Simulation summary

Q: What does r2SCAN give for NaCaZr2F11 (C2/m, no. 12)?
A: The cell volume per atom is 15.6 Å3/atom.

Task: estimate the r2SCAN result for Rb8Fe2O7 (P21/c, no. 14).
Answer: maximum local magnetic moment 3.57 Bohr magnetons, saturation magnetisation μ_0M_s 0.00 T and E(lowest non-FM order) − E(FM) -101 meV per magnetic atom